We ran HSEsol on ordered Mg0.25Hg0.75Se0.25Te0.75 in Cm and found that its computed band gap is 0.3 eV. When the (010) surface of YRhGa in Pnma (film thickness 8.5 Å) is calculated with DFT-HSE06, the computed band gap is 0.0 eV.